With HSE06 on r²SCAN geometries, we obtain for an In atom (bonded to 5 O at 2.06 to 2.30 Å) in a-In-Zn-O (cation ratio In:Zn = 2:1) (quenched sample no. 7, free of defects) (remark: such values missed their lab check, which had only other elements; a learned potential made the glass) a quadrupole coupling C_Q of ¹¹⁵In of 226 MHz.